Relaxed structures from a DFT study of a recoiling W atom in WSe2; 2H polytype, bonded to 6 Se, 150-atom cell at 0 K, at r2SCAN+rVV10's lattice, 38° from pointing at a bonded neighbour, on a line that passes 1.6 Å from the W atom 2.9 Å ahead

They can include metastable forms, forms that only their symmetry keeps from distorting, and reference structures, such as a clean host or a free molecule. Many lattices were held, and may come from another functional. Learned potentials proposed many of the starting structures, and made any amorphous part.

A supercell after a recoil (100 Se and 50 W atoms), relaxed in r2SCAN:
150
Lattice="6.6108 5.7251 -13.1797 1.6527 8.5876 13.1797 16.5269 0 0" pbc="T T T"
Se 17.799 6.457 -11.735
Se 11.35 6.55 -11.563
Se 14.61 6.555 -11.592
Se 7.985 6.582 -11.418
Se 21.259 6.53 -10.936
W 19.19 7.658 -10.133
W 16.29 7.484 -9.965
W 8.155 4.606 -9.923
W 11.389 4.631 -9.901
W 17.943 4.618 -9.922
W 14.662 4.654 -9.908
W 9.741 7.484 -9.862
W 13.005 7.506 -9.9
W 20.419 6.043 -8.609
Se 6.443 3.635 -8.334
Se 16.303 3.672 -8.252
Se 9.761 3.634 -8.244
Se 19.568 3.647 -8.164
Se 13.033 3.685 -8.234
Se 8.221 6.42 -8.176
Se 11.395 6.533 -8.215
Se 17.911 6.513 -8.177
Se 14.666 6.568 -8.247
Se 22.128 7.05 -7.558
Se 14.711 4.663 -4.957
Se 13.055 7.526 -4.956
Se 16.372 7.526 -4.955
Se 14.711 10.389 -4.966
Se 18.03 10.384 -4.955
Se 4.803 4.677 -4.925
Se 8.096 4.679 -4.929
Se 11.401 4.669 -4.947
Se 18.02 4.665 -4.943
Se 9.746 7.527 -4.922
Se 19.687 7.53 -4.927
Se 8.096 10.391 -4.916
Se 11.394 10.388 -4.946
Se 21.334 10.382 -4.923
Se 6.495 7.555 -4.821
W 3.143 3.71 -3.275
W 6.451 3.712 -3.266
W 9.75 3.711 -3.282
W 13.06 3.711 -3.289
W 16.361 3.709 -3.287
W 11.411 6.576 -3.278
W 14.714 6.573 -3.295
W 18.019 6.574 -3.279
W 9.756 9.438 -3.261
W 13.062 9.438 -3.295
W 16.366 9.438 -3.298
W 19.671 9.439 -3.266
W 4.799 6.575 -3.245
W 8.127 6.562 -3.223
W 6.454 9.463 -3.22
Se 3.14 1.798 -1.618
Se 6.445 1.791 -1.624
Se 9.748 1.797 -1.633
Se 13.058 1.802 -1.625
Se 16.36 1.804 -1.62
Se 8.106 4.642 -1.589
Se 4.79 4.655 -1.599
Se 11.41 4.661 -1.624
Se 14.714 4.668 -1.626
Se 18.008 4.662 -1.617
Se 6.455 7.529 -1.566
Se 9.781 7.532 -1.589
Se 13.07 7.532 -1.628
Se 16.36 7.531 -1.629
Se 19.659 7.528 -1.601
Se 8.12 10.41 -1.584
Se 11.422 10.399 -1.622
Se 14.713 10.395 -1.637
Se 18.004 10.398 -1.626
Se 21.305 10.404 -1.591
Se 21.132 12.177 1.448
Se 13.067 3.813 1.485
Se 11.372 6.599 1.537
Se 9.765 9.381 1.541
Se 8.204 12.232 1.495
Se 6.373 3.681 1.602
Se 9.68 3.696 1.56
Se 4.739 6.518 1.6
Se 8.053 6.54 1.574
Se 17.972 6.535 1.609
Se 14.69 6.642 1.564
Se 6.405 9.377 1.57
Se 13.051 9.434 1.582
Se 16.337 9.424 1.6
Se 19.611 9.36 1.588
Se 17.934 12.248 1.608
Se 11.433 12.26 1.583
Se 14.681 12.28 1.604
Se 3.065 3.662 1.658
Se 16.299 3.663 1.709
W 22.878 12.745 3.067
W 8.045 4.64 3.241
W 11.361 4.714 3.188
W 14.716 4.766 3.216
W 6.403 7.481 3.242
W 9.728 7.503 3.227
W 13.015 7.53 3.238
W 8.133 10.317 3.2
W 11.388 10.345 3.243
W 21.251 10.352 3.217
W 4.745 4.632 3.287
W 17.985 4.684 3.323
W 16.329 7.532 3.271
W 19.629 7.488 3.275
W 14.691 10.376 3.269
W 17.986 10.351 3.27
Se 13.02 3.718 4.807
Se 6.418 3.696 4.939
Se 9.73 3.709 4.866
Se 4.769 6.549 4.937
Se 8.07 6.549 4.901
Se 11.367 6.559 4.903
Se 14.656 6.612 4.93
Se 6.434 9.405 4.869
Se 9.733 9.388 4.909
Se 13.029 9.414 4.919
Se 16.334 9.424 4.944
Se 19.647 9.396 4.93
Se 3.101 3.685 4.971
Se 16.318 3.91 4.991
Se 17.983 6.596 4.962
Se 3.136 7.529 8.233
Se 6.442 7.532 8.216
Se 9.752 7.53 8.212
Se 13.065 7.524 8.225
Se 16.366 7.521 8.241
Se 4.793 10.397 8.23
Se 8.097 10.403 8.228
Se 11.403 10.397 8.223
Se 14.712 10.391 8.224
Se 18.014 10.39 8.225
W 1.495 6.58 9.914
W 4.796 6.579 9.89
W 8.099 6.575 9.876
W 11.402 6.574 9.88
W 14.711 6.574 9.905
W 3.14 9.441 9.893
W 6.445 9.438 9.887
W 9.75 9.435 9.882
W 13.058 9.438 9.885
W 16.363 9.438 9.892
Se 6.452 7.529 11.547
Se 9.748 7.526 11.542
Se 13.046 7.533 11.545
Se 3.154 7.542 11.564
Se 16.361 7.542 11.569
